crystal, space group, case, functional, remark, result
tetragonal Au2 Sc1, "I4/mmm, no. 139", -, MACE-MPA-0 (machine-learned potential), -, volume 18.8 A^3/atom
tetragonal trisodium vanadate, "I-42m, no. 121", "Mo replacing vanadium, 1 in 4", r2SCAN meta-GGA, -, total spin moment per cell 1 Bohr magnetons; maximum spin magnetic moment on a single atom 0.367 Bohr magnetons
kotoite (Mg3B2O6), -, "Hg replacing B, 12.5% Hg", PBE+D3(BJ), -, total spin moment per cell 1 Bohr magnetons; maximum spin magnetic moment on a single atom 0.462 Bohr magnetons
ZrTiO4, C2/m, "(100) surface, 12.2 Å film", MACE-MPA-0 (machine-learned potential), -, surface energy per unit area 0.84 J/m2
orthorhombic As1 Bi2 Ga3, "Imm2, no. 44", "(010) surface plane, 13.0 Å film", DFT (PBE), -, density of states within about 0.2 eV of the Fermi energy 0.042 states/eV per atom
orthorhombic Hf1 O8 Ti2 Zr1, "Cmm2, no. 35", "N replacing O (site 2 of 4), 1 in 16", MACE-MPA-0+D3(BJ) (machine-learned potential), -, energy of substitution 4.57 eV
hcp Ag, P63/mmc, "Si substituting for Ag, 1 in 36", r2SCAN meta-GGA, doubtful, energy of substitution 0.64 eV
orthorhombic Ir1 Si2 Ti1, "Pmn21, no. 31", "(100) surface plane, 3.9 Å film", DFT (PBE), -, work function Φ 4.68 eV